We ran r²SCAN on a Zn atom (bonded to 5 O at 1.92 to 2.39 Å) in a-In–Ga–Zn–O with cation ratio In:Ga:Zn = 2:3:1 (undefected host, quenched structure no. 4) (remark: such values missed their lab check; a learned potential made the glass) and found that its nuclear quadrupole coupling constant C_Q of ⁶⁷Zn is 21.3 MHz and its EFG asymmetry parameter η is 0.59.
We ran r²SCAN+rVV10 on one Y atom on free-standing monolayer h-BN with a Stone-Wales defect (where it lands from above) (remark: the atom heals the defect) and found that its QTAIM charge of Y is 1.05 e, its atomic moment of yttrium by Hirshfeld analysis is 0.86 μB, its M_tot is 1 μB, its shortest Y-N distance is 2.39 Å and its shortest Y-B distance is 2.40 Å.
When a Zn atom (bonded to 4 O and 1 H; to 5 O without the defect; 1.68 Å from the defect) at interstitial H (charge -1; as H on metal; nearest metals Zn at 1.7 Å, Zn at 1.7 Å, In at 3.2 Å, In at 3.2 Å and Zn at 3.5 Å) in a-In–Ga–Zn–O with cation ratio In:Ga:Zn = 2:1:2 is calculated with LAK on r²SCAN geometries (remark: such values missed their lab check; a learned potential made the glass; usually not the lowest form at this charge), the nuclear quadrupole coupling constant C_Q of ⁶⁷Zn is -18.4 MHz.
We ran RPBE on Ni substitution for Si at the Si-terminated NiSi2(111) ∥ N-terminated TiN(111) CSL interface (one antisite atom per 0.88 nm², 7:12 coincidence of surface cells, 10.9° rotation, TiN strained by -2.8% and -2.8%) (remark: the same calculation in r2SCAN missed its lab check; an idealized interface, with no sites tried inside the TiN; the conductor would break within itself first; the fracture surfaces are metastable) and found that its Rice–Wang ΔW per antisite atom segregated to the NiSi2 fracture surface (negative if embrittling) is -0.64 eV.
When one CH4 molecule in TiSi2O6 in the amorphous state (at rest in the lowest-energy site of one cell, centered 3.04 Å from the nearest atom of the pristine glass, shortest contact H–O 2.56 Å) is calculated with r²SCAN+rVV10 (remark: a learned potential made the glass), the rigid-host harmonic ω_max of the guest is 3150 cm-1, the harmonic vibrational frequency of the guest's 2nd highest mode with the glass atoms frozen is 3140 cm-1, the harmonic wavenumber ν̃ of the 3rd highest guest mode in a rigid glass matrix is 3130 cm-1, the harmonic vibrational frequency of the guest's 4th highest mode with the glass atoms frozen is 3010 cm-1, the harmonic vibrational frequency of the guest's 5th highest mode with the glass atoms frozen is 1550 cm-1 and the harmonic vibrational frequency of the guest's 6th highest mode with the glass atoms frozen is 1540 cm-1.
When an ordered monolayer of the carboxylic acid C9H18O2 (R-COOH → RCOO* + ½ H2, R = octyl) on bare CoSi2(111), ending in a Si-Co-Si trilayer (4.1 molecules per nm², 2 per cell) is calculated with BEEF-vdW on rev-vdW-DF2 geometries (remark: this kind of calculation missed its lab check; such changes were mostly too negative), the work function shift ΔΦ on coating is -2.56 eV.
When gaseous tBuNHNH2 (name: tert-butylhydrazine) is calculated with G0W0@ωB97X-D3(BJ)//ωB97X-D3(BJ) (remark: not checked against measurements), the ionisation energy of occupied level 14, counted from the highest, degenerate levels grouped is 22.2 eV, the ionisation energy of occupied level 15, counted from the highest, degenerate levels grouped is 23.4 eV, the ionisation energy of occupied level 16, counted from the highest, degenerate levels grouped is 25.9 eV and the ionisation energy of occupied level 17, counted from the highest, degenerate levels grouped is 29.8 eV.
We ran rev-vdW-DF2 on the Ru(CO)5* → Ru(CO)4* + CO* step on Al-terminated RuAl(100) already holding 6.2 CH3* per nm² (periodic surface cell of 1.61 square nanometres) and found that its dTS(Ru-C), breaking bond is 2.96 Å, its magnitude of the imaginary vibrational wavenumber at the saddle point, slab kept rigid is 95 cm-1, its transition-state net Bader charge of the adsorbate is -2.51 e and its ZPVE correction to the forward barrier height is -0.01 eV.